Q: What does DFT-HSE06 give for an O vacancy filled by one H in amorphous In2O3 (150-atom simulation cells) (remark: a learned potential made the glass; not checked against measurements; the RPA puts such levels lower in energy; leaves out sites that trap nothing; some of its traps are shallow in r2SCAN, and may ionise in a larger cell)?
A: The site-to-site variation (standard deviation) of the +1/-1 defect level is 0.49 eV and the transition energy E(+1/-1), standard deviation over sites, after any downhill jump in each charge state is 0.39 eV.

Q: What does DFT-HSE06 give for interstitial O in amorphous In-Ga-Zn oxide (In:Ga:Zn = 10:1:1) (remark: a learned potential made the glass; not checked against measurements, and a related check on crystals missed)?
A: The site-to-site variation (standard deviation) of the 0/-2 defect level is 0.19 eV.

Q: What does DD-PBE0 give for oxygen vacancy in amorphous indium–magnesium oxide (In:Mg atomic ratio 5:1) (remark: a learned potential made the glass; not checked against measurements; leaves out sites that trap nothing; some of its traps are shallow in r2SCAN, and may ionise in a larger cell)?
A: The site-to-site variation (standard deviation) of the +2/0 defect level is 0.38 eV, the transition energy E(+2/0), standard deviation over sites, after any downhill jump in each charge state is 0.32 eV and the inter-site standard deviation of the ε(+2/0) transition level, same-site charge states is 0.30 eV.

Q: What does DFT-r2SCAN give for an O vacancy in amorphous In-Ga-Sn oxide (In:Ga:Sn = 1:1:1) (remark: a learned potential made the glass; not checked against measurements; the RPA puts such levels lower in energy; some of its traps are shallow in r2SCAN, and may ionise in a larger cell)?
A: The site-to-site variation (standard deviation) of the +2/0 defect level is 0.43 eV, the transition energy E(+2/0), standard deviation over sites, after any downhill jump in each charge state is 0.46 eV and the inter-site standard deviation of the ε(+2/0) transition level, same-site charge states is 0.32 eV.

Q: What does HISS give for interstitial hydrogen in amorphous indium hafnium oxide (In:Hf = 5:1) (remark: a learned potential made the glass; not checked against measurements)?
A: The width (standard deviation) of the distribution of (+1/-1) transition levels over sites (charge -1 limited to the hydride form) is 0.19 eV.

Q: What does DFT-HSE06 give for N on O's site in amorphous In-Zn oxide (In:Zn = 1:2) (remark: a learned potential made the glass; not checked against measurements, and a related check on crystals missed; a single hole may be bound too weakly)?
A: The site-to-site variation (standard deviation) of the +1/0 defect level is 0.41 eV and the standard deviation of ε(+1/0) − E_VBM across sites is 0.42 eV.